Calculated properties

ωB97M-V/SMD//B3LYP-D4 with no outer waters run on [Sc(C2H4NO2)(OH)(H2O)4]+ in aqueous media, pentagonal bipyramidal, singlet, ligand bound by 1 amine N and 1 carboxyl O; ligand, in any protonation state: glycinate finished: Wiberg bond order between scandium and the coordinated carboxyl oxygen = 0.43, Wiberg bond order of the Sc–N(amine) bond = 0.32, scandium–hydroxo Wiberg bond order (WBO) = 0.85, lowest Wiberg index between scandium and an aqua ligand = 0.26, largest Sc–water Wiberg bond order = 0.30